## Cu2CdSnTe3Se in Cm
r²SCAN + spin-orbit coupling results
remark: The undoped crystal's own electrons and holes change the coefficient by 10 μV/K or more up to 10¹⁹ per cm³ at 300 K, up to 10²⁰ at 600 K and up to 10²⁰ at 900 K, and the second set's often at heavier doping and lower temperature too. Those values, of which some even have their sign reversed, hang on the gap, and on giving electrons and holes the same relaxation time. r2SCAN usually makes a gap too narrow. HSE06 gives these bands a gap of 0.51 eV
thermopower of the undoped material at room temperature assuming DOS-proportional scattering: -119 μV/K
thermopower of the undoped material at 600 K assuming DOS-proportional scattering: -103 μV/K
thermopower of the undoped material at 900 K assuming DOS-proportional scattering: -84 μV/K

## CdS (cadmium monosulfide) in P6$_{3}$mc, hexagonal
r²SCAN + spin-orbit coupling results
thermopower of the undoped material at 900 K assuming DOS-proportional scattering: -881 μV/K